{"compound": "TiFeSi2", "space_group": "Pbam", "method": "DFT (r2SCAN)", "average formation energy E_f for a vacancy set [eV]": 1.56}
{"compound": "TiV2Tc2Co", "space_group": "P4_2/mmc", "method": "DFT (r2SCAN)", "average formation energy E_f for a vacancy set [eV]": 2.22}
{"compound": "Zr5ZnSb2", "space_group": "I4/mcm", "method": "r2SCAN+rVV10", "average formation energy E_f for a vacancy set [eV]": 2.03}
{"compound": "Laves phase Mg2Cu3Si", "method": "DFT (r2SCAN)", "average formation energy E_f for a vacancy set [eV]": 1.20}
{"compound": "LiTiPt2", "space_group": "Fm-3m", "method": "DFT (PBEsol)", "average formation energy E_f for a vacancy set [eV]": 1.22}
{"compound": "ScGe2", "space_group": "Cmcm", "method": "DFT (r2SCAN)", "average formation energy E_f for a vacancy set [eV]": 1.43}
{"compound": "Sc2CuAl3", "space_group": "R-3m", "method": "DFT (r2SCAN)", "average formation energy E_f for a vacancy set [eV]": 1.74}
{"compound": "Fe7Ga3", "space_group": "C2/m", "method": "DFT (r2SCAN)", "average formation energy E_f for a vacancy set [eV]": 1.44}
{"compound": "FeRu2Al3", "space_group": "Cmmm", "method": "DFT (r2SCAN)", "average formation energy E_f for a vacancy set [eV]": 1.50}
{"compound": "Ta4Co8Ga3Al", "space_group": "P4/mmm", "method": "DFT (r2SCAN)", "average formation energy E_f for a vacancy set [eV]": 1.77}
{"compound": "Sc3Fe5Co", "space_group": "P-3m1", "method": "DFT (r2SCAN)", "average formation energy E_f for a vacancy set [eV]": 2.99}
{"compound": "VRu6Ir2", "space_group": "Cmcm", "method": "DFT (r2SCAN)", "average formation energy E_f for a vacancy set [eV]": 2.61}
{"compound": "Ho5Th3Ir2Al2", "space_group": "F-43m", "method": "DFT (r2SCAN)", "average formation energy E_f for a vacancy set [eV]": 1.58}
{"compound": "Zr6CoAl2", "space_group": "P-62m", "method": "DFT (r2SCAN)", "average formation energy E_f for a vacancy set [eV]": 2.23}
{"compound": "L12 LuAl3", "space_group": "Pm-3m", "method": "DFT (r2SCAN)", "average formation energy E_f for a vacancy set [eV]": 1.33}
{"compound": "ScTi3Ni12", "space_group": "P-6m2", "method": "DFT (r2SCAN)", "average formation energy E_f for a vacancy set [eV]": 1.80}